DFT results

When MeOH adsorbed on Ge(100)-(2×1), with one OH and one H on each dimer, and every OH on the same side of the row (molecularly adsorbed at 0.78 per nm²) is calculated with HSE06-D3//r2SCAN+rVV10 (remark: not checked against measurements), the E_ads (negative for stable adsorption) is -0.75 eV.

We ran PBEsol on Naᵢ in cubic BAs (lowest-energy state along the hop path) (remark: not checked against measurements) and found that its relaxation volume of the defect with charge +1, electron chemical potential at the VBM is 16.9 Å3 and its trace of the relaxation volume tensor for q = +1, E_F at the CBM is 15.8 Å3.

We ran ωB97M-V without VV10//ωB97X-D3(BJ) on gaseous Si(allyl)F3 (name: (allyl)trifluorosilane) and found that its μ is 2.24 D.

We ran r2SCAN+rVV10 on one Cl2 molecule in a-SiOCN containing 11 at.% H (Si₄₀O₄₀N₁₈C₁₀H₁₄ cell) (at the bottleneck of one simulation cell, in a ring of 11 Si, 1 C, 3 N and 7 O atoms, centered 2.12 Å from the nearest atom of the unperturbed glass, shortest contact Cl–H 2.46 Å) (remark: the glass is a bond-switching model; for the intact gas, which may also react with the glass) and found that its site-to-site jump distance across the barrier is 2.9 angstrom, its maximum net host-atom displacement Δr_max for the jump is 0.2 angstrom, its single-hop migration barrier from the shallower site (coarser settings) is 0.16 eV and its migration energy E_m for that individual jump from its deeper side, computed with coarser settings is 0.59 eV.

We ran HSE06 on an As dangling bond (backed by one Al, one Ga and one In) with added H near the interface of Al2O3 on As-terminated In0.5Ga0.5As(001) (1.1 Å into the In0.5Ga0.5As from interface 1, the upper As-terminated (001) face of In0.5Ga0.5As against Al2O3) (remark: one site in one model) and found that its total spin magnetic moment (q = 0) is 0.00 Bohr magnetons.

We ran RPBE//rev-vdW-DF2 on Me-amd adsorbed on Co/Si-terminated CoSi(100) (Me-amd: N,N'-dimethylacetamidinate) (remark: the same calculation in rev-vdW-DF2 missed its lab check) and found that its formation energy referenced to gas-phase CH₄, NH₃ and H₂ is 4.35 eV.

When the reaction SiHN(CH3)2* → SiN(CH3)2* + H* on W(110) is calculated with rev-vdW-DF2 (remark: not checked against measurements), the energy of reaction with all species adsorbed separately is -0.41 eV.

We ran r2SCAN-D4/SMD//B3LYP-D4 on the aqueous cleavage of the Si-N bond of Si(NH2)3-N(SiH3)2 (a cluster model of silicon nitride) by HF with H3PO4 (3 further explicit waters, etchant at 1 mol/L, its parts already together, associative path) (remark: this method missed its lab check) and found that its ΔG of the reactant complex vs. separated reactants (25 °C) is -11.9 kJ/mol, its free energy of the Si–F bond-forming transition state TS1 relative to the isolated reactants at 25 °C is -1.9 kJ/mol, its ΔG(INT1, adduct) at 25 °C relative to separated reactants is -63.4 kJ/mol, its free energy of intermediate 2 (an adduct) with respect to the isolated reactants at 25 °C is -79.2 kJ/mol, its G_rel of TS3 (forming Si···O bond, 2 H transfers, zero at separated reactants, 25 °C) is -37.8 kJ/mol and its ΔG(INT3, adduct) vs. separated reactants at 25 °C is -139.0 kJ/mol.

When randomly placed interstitial C atoms in Ta in Im-3m (6.0 per 100 lattice sites, atoms at rest, averaged over directions) is calculated with r2SCAN + Kubo-Greenwood on PBEsol geometries (remark: not checked against measurements), the residual electrical resistivity is 31.0 μΩ·cm and the specific residual resistivity of the defects ρ_0/c is 5.2 μΩ cm per % of sites.

We ran ωB97X-D3(BJ) on gaseous Mo(CF3)Cl5⁺ (doublet, rearranged, cation of: pentachloro(trifluoromethyl)molybdenum) and found that its zero-point energy is 0.607 eV.

We ran DD-r2SCAN on Rhᵢ in GaN (spin-polarized, total moment 1 μB at charge state +2 and 2 μB at charge state +1) (remark: such values missed their lab check) and found that its Franck–Condon shift d_FC in charge state +2, from the geometry of charge state +1 is 0.82 eV, its Huang–Rhys factor in charge state +2, starting from the geometry of charge state +1 is 23, its effective phonon frequency ħΩ for charge state +2 in the +2/+1 configuration coordinate diagram is 31 meV, its Franck–Condon shift d_FC in charge state +1, from the geometry of charge state +2 is 0.87 eV, its Huang–Rhys factor in charge state +1, starting from the geometry of charge state +2 is 25 and its effective phonon frequency ħΩ for charge state +1 in the +2/+1 configuration coordinate diagram is 30 meV.

When the TiSi(111) surface in Pnma (outer planes as cut: Ti/Si/Ti/Si at depths of 0.0/0.3/0.4/1.0 Å, axes: 6.5 × 3.6 × 5.0 Å) is calculated with RPBE//rev-vdW-DF2 (remark: not checked against measurements), the γ_surf is 2.12 J/m^2.

When the reaction SiH2Cl2(g) → SiHCl2* + H* (dissociative adsorption) at the two atoms of one dimer (bare Si and bare Si) on clean 2×1-reconstructed Si(001) surface with one Sn impurity just beneath the reaction site (2.36 nm² supercell) is calculated with transition-state theory on r2SCAN+rVV10 (remark: this method missed its lab check on barriers), the log10 r (r in s⁻¹ per free site), from the gas phase at 1 Torr and 400 °C is 2.4, the log10 r (r in s⁻¹ per free site), from the gas phase at 1 Torr and 600 °C is 2.2, the log10 r (r in s⁻¹ per free site), from the gas phase at 1 Torr and 800 °C is 2.1, the log10 r (r in s⁻¹ per free site), from the gas phase at 1 Torr and 1000 °C is 2.1, the log10(k/s⁻¹) from the adsorbed state at 400 °C is 11.0 and the log10(k/s⁻¹) from the adsorbed state at 600 °C is 11.3.

When gaseous MoSCl⁻ (quintet, anion of: chlorosulfidomolybdenum) is calculated with r2SCAN-D4//ωB97X-D3(BJ) (remark: the singlet is spin-contaminated, so the true gap may differ much), the quintet-to-singlet electronic energy change is 0.70 eV.

We ran r2SCAN+rVV10 on trimethylamine adsorbed on amorphous Si3N4 with 4.3 NH2 and 4.3 NH per nm² (1.16 nm² cell) (remark: one patch of a glass that a learned potential made; the slab has a lower form) and found that its nearest-neighbour distance from the molecule's N to surface H is 2.10 angstrom and its adsorbate net charge from Bader analysis is 0.00 e.

We ran HSE06 on low-density amorphous InGaZnO₄ (4.75 g/cm³) with one O atom replaced by Cl (threefold O site in the pristine host, with Ga at 1.80 Å and Zn at 1.91 and 2.10 Å) (remark: a learned potential made the glass; not checked against measurements; one site in one model) and found that its transition level ε(-1/+1) measured down from the CBM is -0.39 eV.

When an In atom (bonded to 6 O; 2.69 Å from the defect) at interstitial H (charge -1; as a hydroxyl; nearest metals Zn at 2.0 Å, In at 2.4 Å, In at 2.7 Å, In at 2.7 Å and In at 3.0 Å) in amorphous In-Zn mixed oxide with a molar In-to-Zn ratio of 1:1 is calculated with HSE06 on r2SCAN geometries (remark: such values missed their lab check, which had only other elements; a learned potential made the glass; metals trap two of the electrons, and in HSE06 such forms are almost never as stable as charge +1), the ¹¹⁵In NMR quadrupolar coupling parameter C_Q is -196 MHz.

When SiMe2(NMe2)2 adsorbed on amorphous Si2N2O with 1.7 NH2, 3.4 OH and 3.4 NH per nm² (molecularly adsorbed at 0.85 per nm²) is calculated with RPBE-D3//r2SCAN+rVV10 (remark: not checked against measurements; one small patch, and a learned potential made the glass; the surface is metastable, as it has a lower form), the E_ads (negative for stable adsorption) is -0.88 eV.

When C diffusion along the Σ5 (310)[001] symmetric tilt grain boundary in bcc Mo is calculated with RPBE (remark: the same calculation in r2SCAN missed its lab check), the segregation energy from the Mo lattice interior, most stable bulk site as reference (negative = stable segregation) is -2.08 eV.

We ran B2GP-PLYP-D3(BJ)//ωB97X-D3(BJ) on the gas-phase dissociative ionization e⁻ + ZrCl(OH) → ZrCl⁺ + OH + 2 e⁻ (remark: not checked against measurements; a ground state's spin is unsure) and found that its thermodynamic energy threshold E_thr at 0 K is 12.24 eV.

We ran CCSD(T)//ωB97X-D3(BJ) on the gas-phase dissociative ionization e⁻ + Zn(OH)2 → Zn(OH)⁺ + OH + 2 e⁻ (remark: not checked against measurements) and found that its thermodynamic energy threshold E_thr at 0 K is 12.95 eV.

When the reaction O-SiMe3* + Sn(NMe2)4 → O-Sn(NMe2)3* + SiMe3(NMe2) (inhibitor's displacement; following O-H* + SiMe3(NMe2) → O-SiMe3* + HNMe2; the grafted Si is bonded to one O of the surface) on α-cristobalite SiO₂(101) with single silanols (one OH per surface Si) at 4.9 per nm² (1.63 nm² supercell) is calculated with ωB97M-V//r2SCAN+rVV10 (remark: not checked against measurements), the E_ads before reaction (negative = bound) is -1.26 eV, the ΔE_rxn from the separated reactants to the separated products is -0.31 eV, the energy of the separated products relative to the separated reactants, at the best site found is -0.40 eV and the energy of the adsorbed products relative to the separated reactants, before desorption is -0.17 eV.

We ran scalar-relativistic CCSD(T) on the Be + Ni system (two neutral atoms in free space) (lowest-lying state found, measured from the free-atom dissociation limit) (remark: not checked against measurements) and found that its interatomic potential energy U(r) at r = 1.4 Å is 0.648 eV, its interatomic potential energy U(r) at r = 1.5 Å is -0.284 eV and its interatomic potential energy U(r) at r = 1.6 Å is -0.812 eV.

When F on O's site in amorphous In-Ga-Zn oxide (In:Ga:Zn = 3:1:1) (at an O site originally bonded to Ga at 1.83 Å, In at 2.07 Å, In at 2.20 Å) is calculated with HSE06 (remark: a learned potential made the glass; not checked against measurements; one site in one model; includes a lasting rearrangement of the glass), the transition level ε(-1/+1) measured down from the CBM is -1.27 eV.

We ran LAK on r2SCAN geometries on an O atom (of a hydroxyl; neighbours Ga at 1.82 Å (which has 4 O), In at 2.13 Å (6 O); H at 1.010 Å; 1.01 Å from the defect) at interstitial H (charge +1; as a hydroxyl; nearest metals Ga at 2.3 Å, Ga at 2.3 Å, Zn at 2.4 Å, Zn at 2.5 Å and In at 2.6 Å) in amorphous In-Ga-Zn oxide (In:Ga:Zn = 2:2:1) (remark: such values missed their lab check; a learned potential made the glass; includes a lasting rearrangement of the glass) and found that its nuclear quadrupole coupling constant C_Q of ¹⁷O is 5.02 MHz and its EFG asymmetry parameter η is 0.54.

We ran rev-vdW-DF2 on a 5-layer stack of BN in Ab Bc Ab Bc Ab stacking (sites lettered from the bottom, anions in capitals) (remark: not checked against measurements) and found that its mean on-site electrostatic potential of layer 2 with respect to that of layer 1 (layers labeled from the bottom) is 156.9 mV, its mean on-site electrostatic potential of layer 3 with respect to that of layer 2 (layers labeled from the bottom) is -128.7 mV, its mean on-site electrostatic potential of layer 4 with respect to that of layer 3 (layers labeled from the bottom) is 128.7 mV and its mean on-site electrostatic potential of layer 5 with respect to that of layer 4 (layers labeled from the bottom) is -156.9 mV.

When H₂O₂-mediated oxidation of the Ge–Ge bond of Ge(GeH₃)(SiH₃)(OH)-GeH₃ (a molecular model of SiGe) in water (3 additional explicit water molecules, 1 M etchant, stepwise oxidation) is calculated with ωB97M-V/SMD//B3LYP-D4 (remark: this method missed its lab check), the electronic energy of the entrance-channel complex relative to the separated-reactant asymptote is -39.4 kJ/mol, the ΔE_el(separated reactants → TS1, Ge–O formation + 3 H transfers) is 57.1 kJ/mol, the relative electronic energy of the adduct intermediate (separated reactants set to zero) is 53.6 kJ/mol, the electronic energy of the second transition state relative to the separated reactants (Ge-O forms, Ge-Ge breaks, O-O breaks and H transfer) is 93.9 kJ/mol and the E_elec(PC) rel. to isolated reactants is -409.2 kJ/mol.

When the gas-phase reaction BiH2(NiPr2) → BiH3 + iPrN=CMe2 is calculated with PBE0-D3(BJ), the transition-state imaginary wavenumber (magnitude) is 988 cm-1, the C···H separation in the TS structure for the bond undergoing scission is 1.824 angstrom, the Bi···N separation in the TS structure for the bond undergoing scission is 2.363 angstrom and the interatomic distance between bismuth and hydrogen in the transition state, for the bond that forms is 2.096 angstrom.

When an ordered monolayer of the thiol C12H26S (R-SH → RS* + ½ H2, R = dodecyl) on bare Ir(111) surface (3.93 molecules/nm², 1 per cell) is calculated with rev-vdW-DF2 (remark: this kind of calculation missed its lab check; such tilts were far too large), the chain tilt with respect to the substrate normal is 46 °.

When the reaction Si2H6* + Cl* → SiH3SiH2* + HCl* on Si-terminated ZrSi2(021) (axes c < a < b) is calculated with harmonic transition-state theory on RPBE//rev-vdW-DF2, the log₁₀(k_−1/s⁻¹), reverse step, per site with θ = 1 for each reacting adsorbate, T = 300 °C is 5.9.

When gaseous MoCl5(SMe2)⁺ (singlet, cation of: pentachloro(dimethyl sulfide)molybdenum) is calculated with ωB97X-D3(BJ) (remark: a ground state's spin is unsure), the zero-point energy is 2.354 eV.

When bis(ethylcyclopentadienyl)ruthenium adsorbed on a full inhibitor layer of butanal (bound by butanal + H* → C4H9O*; 3.0 per nm²) on hydroxylated m-ZrO₂(1̄11) with 4.5 bridging OH/nm² (lateral cell area 1.33 nm², under 10 Pa of gas) is calculated with transition-state theory on optB88-vdW//r2SCAN+rVV10 (remark: not checked against measurements; with estimated vibrations), the log10(equilibrium coverage) of the molecularly adsorbed species at 250 °C, as a fraction of sites and with reactions neglected is -6.7.